Calculations on NO/hydroxylated α-Al₂O₃(0001), bridging OH density 15.3 nm⁻² (molecularly adsorbed at 0.73 per nm²) with r2SCAN+rVV10 yield a substrate deformation energy E_def,sub of 0.01 eV, a distortion energy of the adsorbate, E_dist,ads of 0.00 eV, an interaction energy of adsorbate and substrate frozen in their adsorbed geometries of -0.31 eV, a nonlocal dispersion component of E_ads of -0.11 eV, a ΔZPE_ads of 0.03 eV and a highest harmonic ν̃ of the adsorbate of 1885 cm^-1.
With r2SCAN+rVV10, we obtain for SiH(NMe2)3 adsorbed on α-quartz SiO2(0001) with 9.7 geminal silanols per nm² (coverage 0.70 per nm², intact) a substrate deformation energy E_def,sub of 0.32 eV, a distortion energy of the adsorbate, E_dist,ads of 0.17 eV, an interaction energy of adsorbate and substrate frozen in their adsorbed geometries of -1.29 eV and a nonlocal dispersion component of E_ads of -0.49 eV.
Calculations on AlMe2Cl on Cl-terminated Si(100)-(2×1) with one Cl per dimer atom (molecularly adsorbed at 0.85 per nm²) with r2SCAN+rVV10 (remark: at best metastable, as a reacted form is lower in r2SCAN+rVV10) yield a substrate deformation energy E_def,sub of 0.02 eV, a distortion energy of the adsorbate, E_dist,ads of 0.03 eV, an interaction energy of adsorbate and substrate frozen in their adsorbed geometries of -0.44 eV and a nonlocal dispersion component of E_ads of -0.24 eV.
With r2SCAN+rVV10, we obtain for acetic acid adsorbed on aminated monoclinic HfO2(001), with 3.8 bridging NH2 and 3.8 bridging OH per nm² (molecularly adsorbed at 0.95 per nm²) (remark: the surface is metastable, as it has a lower form; at best metastable, as a reacted form is lower in r2SCAN+rVV10; a bond of the surface opens) a substrate deformation energy E_def,sub of 2.54 eV, a distortion energy of the adsorbate, E_dist,ads of 2.81 eV, an interaction energy of adsorbate and substrate frozen in their adsorbed geometries of -6.54 eV and a nonlocal dispersion component of E_ads of -0.35 eV.